Simulation summary

According to HSE06, the Pb_Ga defect in β-gallium sesquioxide (charge 0, spin 1/2, on the Ga site with 6 O at a mean 2.00 Å, about Cs symmetry) (remark: this charge is never the stable one) has a net unpaired spin on all gallium atoms combined of 0.02 electrons, a net unpaired spin on all oxygen atoms combined of 0.68 electrons and a net unpaired spin on all lead atoms combined of 0.30 electrons. At the r2SCAN on HSE06 geometries level, the K_Ga defect in wurtzite gallium mononitride in No. 186 (charge -1, spin 1/2, about Cs symmetry) shows a net unpaired spin on all gallium atoms combined of -0.02 electrons, a net unpaired spin on all potassium atoms combined of 0.04 electrons and a net unpaired spin on all nitrogen atoms combined of 0.98 electrons.